Computed values

r2SCAN+rVV10//rev-vdW-DF2 run on Rh(111) with adsorbed SiH₂F (remark: the same calculation in rev-vdW-DF2 missed its lab check; some starts fell apart, so it may be short-lived; the slab's lower magnetic state isn't used) finished: formation energy (against HF(g), SiH4(g) and H2(g)) = -2.43 eV
PBEsol on HSE06 geometries run on 4H-SiC, Oᵢ-Oᵢ associate, 4H polytype, charge +1, spin 1/2, about Cs symmetry, nucleus: Si with 4 C at 1.81 to 1.89 Å, 1.81 Å from the atom with the most spin, mean of 2 alike (remark: this charge is never the stable one) finished: net spin on the atom (in its Voronoi cell) = 0.011 electrons
HSE06-D3(BJ)//r2SCAN+rVV10 with a ωB97M-V cluster correction run on Si(111), with one F on each top Si atom, etch step (*Si)3Si• + BCl3(g) → (*Si)3SiCl + BCl2(g) (the dangling bond taking Cl from BCl3), 1.15 nm² cell (remark: not checked against measurements) finished: adsorption energy before reaction (negative if bound) = -0.31 eV, reaction energy (from the separated reactants to the separated products) = 0.96 eV, reaction energy (from the separated reactants to the adsorbed products, before desorption) = 0.75 eV, desorption energy of the gaseous product = 0.20 eV
a collision-limit estimate on ωB97M(2)//PBE0-D3(BJ) run on gas-phase reaction TeHMe → TeH + Me (remark: not checked against measurements; spin-orbit coupling is treated only roughly) finished: log10 of an upper bound on the high-pressure rate constant in s⁻¹ (200 °C) = -8.1, log10 of an upper bound on the high-pressure rate constant in s⁻¹ (300 °C) = -3.7, log10 of an upper bound on the high-pressure rate constant in s⁻¹ (400 °C) = -0.7
r2SCAN meta-GGA run on amorphous In-Zn oxide (In:Zn = 1:3), In atom (bonded to 6 O; 3.36 Å from the defect) at interstitial H (charge +1; as a hydroxyl; nearest metals Zn at 2.5 Å, Zn at 2.5 Å, Zn at 2.6 Å, Zn at 2.6 Å and Zn at 2.6 Å) (remark: not checked against measurements; a learned potential made the glass; includes a lasting rearrangement of the glass; without the cell's charged background, about 0.2 eV higher per unit of positive charge; with the core hole its sign may differ) finished: initial-state In 1s binding-energy shift (relative to its element's mean in the defect-free film) = 0.00 eV, initial-state In 1s binding-energy shift (relative to the same atom without the defect) = -0.02 eV
ωB97M-V with measured sublimation enthalpies run on reaction MoO2(acac)2(g) + 7/4 BH3(g) → Mo(s) + 7/4 BH2OC(CH3)(CHC(CH3)(O))(g) + 5/4 CO2(g) + 7/4 H2(g), acac: acetylacetonate (remark: this method missed its lab check) finished: reaction enthalpy at 298 K = -3.05 eV
HSE06 hybrid DFT run on h-BN (monolayer, free-standing), defect: CO_N (remark: depends on the cell's size; not checked against measurements) finished: formation energy when neutral (from graphite, O2 gas and N2 gas) = 3.15 eV
r2SCAN meta-GGA run on amorphous InGaZnO4 of low density (4.75 g/cm³), O atom (bonded to 2 Ga; to 3 Ga without the defect; 2.38 Å from the defect) at an O vacancy (charge 0; the missing O was bonded to 1 In and 2 Ga; nearest metals In at 1.6 Å, Ga at 1.6 Å, Ga at 2.5 Å, Ga at 3.3 Å and Ga at 3.6 Å) (remark: not checked against measurements; a learned potential made the glass; includes a lasting rearrangement of the glass; with the core hole its sign may differ) finished: initial-state O 1s binding-energy shift (relative to its element's mean in the defect-free film) = -0.13 eV, initial-state O 1s binding-energy shift (relative to the same atom without the defect) = -0.69 eV
rev-vdW-DF2//r2SCAN+rVV10 run on amorphous Si3N4 with 4.3 NH2 and 4.3 NH per nm², reaction [C2H3O2]* + WF6 → F* + [C2H3O2]WF5 at a full inhibitor layer of acetic acid (bound by AcOH + NH2* → C2H3O2* + NH3; 4.3 per nm²), less one molecule per cell,, 1.16 nm² cell (remark: not checked against measurements; its edge-sharing tetrahedra may be unusually reactive; one patch of a glass that a learned potential made; the slab has a lower form) finished: reaction energy (from the separated reactants to the separated products) = -0.07 eV
r2SCAN+rVV10//rev-vdW-DF2 run on C₂H₅* dissociation to C₂H₄* + H* over N-precovered (10.9 nm⁻²), Al-terminated θ-CuAl₂(001), slab area 1.46 × 10⁻¹⁴ cm² per cell (remark: the same calculation in rev-vdW-DF2 missed its lab check on clean surfaces' barriers; the surface itself rearranges; may include a further rebuilding of the surface) finished: activation barrier from the adsorbed reactant = 1.60 eV, reverse activation barrier from the separately adsorbed products = 0.42 eV, energy of the transition state less that on the clean surface, both relative to the gas = 0.49 eV
PBEsol on rescaled r2SCAN geometries run on Mo₃Al (Pm3̄n), unsupported (111) film with a thickness of 0.46 nm, made, 7 atomic planes thick, aluminum outermost on each side (remark: this method missed its lab check on elements' work functions) finished: work function = 4.05 eV
CCSD(T)//ωB97X-D3(BJ) run on gas-phase dissociative electron attachment e⁻ + NMe2 → MeN=CH2 + H⁻, parent molecule: dimethylaminyl radical (remark: not checked against measurements) finished: thermochemical threshold energy at 0 K = 0.67 eV
r2SCAN+rVV10 run on SiO₂ (amorphous, dried, strained and exposed Si, free OH: 1.4/nm²), surface O atom (bonded to Si, and to B of the adsorbate; 0.9 Å below the adsorbate-free surface's top heavy atom) beside reacted BCl3 (split into BCl2 (on O) and Cl (on Si)), coverage = 0.69/nm2 (remark: one small patch, and a learned potential made the glass; the surface is metastable, as it has a lower form; other products may be lower) finished: bond length O-Si = 1.64 Å, bond length O-B (to the adsorbate) = 1.33 Å
r2SCAN meta-GGA run on NiSi₂ (fluorite, C1), Σ11 (113)[11̄0] symmetric tilt GB, B on Si site, solute swapped for a Si atom 1.1 Å from the plane of the boundary, one per 0.72 nm² of boundary area (remark: not checked against measurements; the solute relaxes over 1 Å off that site) finished: segregation energy from a substitutional site in bulk NiSi2 (negative if bound) = -0.33 eV
r2SCAN meta-GGA run on Pca2₁ ZrO₂ with 6.25% Gd on cation sites, compensated by vacancies on 1.56% of O sites, 0 GPa, Zr₃₀Gd₂O₆₃ quasirandom supercell, single configuration, single domain, 1-axis on the long axis, 3-axis on the polarization vector as defined from cubic fluorite (remark: not checked against measurements) finished: piezoelectric constant d33 = -1.1 pm/V, piezoelectric constant d31 = -1.4 pm/V, piezoelectric constant d32 = -3.5 pm/V, piezoelectric constant d15 = -1.2 pm/V, piezoelectric constant d24 = 11.3 pm/V, piezoelectric constant d33,f of a clamped film (along c) = -2.70 pm/V
CCSD(T)//ωB97X-D3(BJ) run on gas-phase dissociative ionization e⁻ + GaMe2 → GaMe⁺ + CH3 + 2 e⁻ (remark: not checked against measurements) finished: thermochemical threshold energy at 0 K = 9.24 eV